orthorhombic CuTaS$_3$ (copper tantalum sulfide) [Pnma, orthorhombic] by DFT-PBE => mass per unit volume 5.58 g/cm³, E$_{compound}$ − E$_{competing}$ phases -15 meV/atom, cohesive energy per atom 4.95 eV/atom
BaMnIrO6 [P-31c] by r²SCAN+U => calculated E$_g$^dir 0.75 eV
CaLa3Bi3Te [P4/mmm] by DFT (r2SCAN) => mean atomic volume 36.1 Å^3/atom
monoclinic MgCdPN$_3$ [P2$_1$, monoclinic] by HSEsol => formation energy per atom -0.67 eV/atom